DFT results

DFT (PBEsol) run on NiIr₂Fe (space group I4̄m2) (remark: without LO-TO splitting) finished: maximum zone-center phonon frequency (no LO-TO splitting) = 239 1/cm
DFT (PBEsol) run on Al₃Fe₂Ru (space group P4/mmm) (remark: without LO-TO splitting) finished: maximum zone-center phonon frequency (no LO-TO splitting) = 347 1/cm
GAM run on Al₂CaTe₄ (space group P4/nbm) (remark: without LO-TO splitting) finished: maximum zone-center phonon frequency (no LO-TO splitting) = 327 1/cm
MACE-MPA-0 (machine-learned potential) run on CuAuNi₂ (space group I4̄m2) (remark: without LO-TO splitting) finished: maximum zone-center phonon frequency (no LO-TO splitting) = 216 1/cm
MACE-MPA-0 (machine-learned potential) run on Zr3CoBi (space group P21/m) (remark: without LO-TO splitting) finished: maximum zone-center phonon frequency (no LO-TO splitting) = 206 1/cm
MACE-MPA-0 (machine-learned potential) run on SnNb₂ (space group I4/mmm) (remark: without LO-TO splitting) finished: maximum zone-center phonon frequency (no LO-TO splitting) = 192 1/cm
DFT (PBEsol) run on Cd5SeTe4 (space group Imm2) (remark: without LO-TO splitting) finished: maximum zone-center phonon frequency (no LO-TO splitting) = 179 1/cm
DFT (r2SCAN) run on RhMnZr₂ (space group P4/mmm) (remark: without LO-TO splitting) finished: maximum zone-center phonon frequency (no LO-TO splitting) = 270 1/cm
DFT (PBEsol) run on MoW₃V₃ (space group P1̄) (remark: without LO-TO splitting) finished: maximum zone-center phonon frequency (no LO-TO splitting) = 292 1/cm
PET-OMAD-S (machine-learned potential) run on RuGeSi (space group P4/nmm) (remark: without LO-TO splitting) finished: maximum zone-center phonon frequency (no LO-TO splitting) = 434 1/cm
EAM (force field) run on MoW₂Ta (space group P4mm) (remark: without LO-TO splitting) finished: maximum zone-center phonon frequency (no LO-TO splitting) = 219 1/cm
PET-OMat-S (machine-learned potential) run on Sn₂AgSe₃ (space group Immm) (remark: without LO-TO splitting) finished: maximum zone-center phonon frequency (no LO-TO splitting) = 131 1/cm
DFT (PBEsol) run on Cd3SnSe4 (space group I-42m) (remark: without LO-TO splitting) finished: maximum zone-center phonon frequency (no LO-TO splitting) = 176 1/cm
PET-OMat-S (machine-learned potential) run on NiAgCu2 (space group R-3m) (remark: without LO-TO splitting) finished: maximum zone-center phonon frequency (no LO-TO splitting) = 264 1/cm
DFT (PBEsol) run on NiAg₂Sr₂O₂Se₂ (space group I4/mmm) (remark: without LO-TO splitting) finished: maximum zone-center phonon frequency (no LO-TO splitting) = 431 1/cm
PET-OMat-S (machine-learned potential) run on Ga₄MgSr (space group P6̄m2) (remark: without LO-TO splitting) finished: maximum zone-center phonon frequency (no LO-TO splitting) = 190 1/cm
MACE-MPA-0 (machine-learned potential) run on Cu₃Co₂Zr₃ (space group P6̄2m) (remark: without LO-TO splitting) finished: maximum zone-center phonon frequency (no LO-TO splitting) = 201 1/cm
PET-OMAD-S (machine-learned potential) run on Pd₆BBi₂ (space group Fm3̄m) (remark: without LO-TO splitting) finished: maximum zone-center phonon frequency (no LO-TO splitting) = 525 1/cm
DFT (PBEsol) run on PdPt₂La₃Mg₃ (space group P6̄2m) (remark: without LO-TO splitting) finished: maximum zone-center phonon frequency (no LO-TO splitting) = 271 1/cm
DFT (PBEsol) run on half-Heusler NiZrGe (remark: without LO-TO splitting) finished: maximum zone-center phonon frequency (no LO-TO splitting) = 254 1/cm
DFT (PBEsol) run on Pt₆ScMg₈ (space group R3̄) (remark: without LO-TO splitting) finished: maximum zone-center phonon frequency (no LO-TO splitting) = 317 1/cm
PET-OMat-S (machine-learned potential) run on Co5Ga4Al (space group P4/mmm) (remark: without LO-TO splitting) finished: maximum zone-center phonon frequency (no LO-TO splitting) = 347 1/cm
SevenNet-l3i5 (machine-learned potential) run on CuSrO₆I (space group P312) (remark: without LO-TO splitting) finished: maximum zone-center phonon frequency (no LO-TO splitting) = 637 1/cm
DFT (PBEsol) run on Ba3Sr2Ca (space group Cmmm) (remark: without LO-TO splitting) finished: maximum zone-center phonon frequency (no LO-TO splitting) = 117 1/cm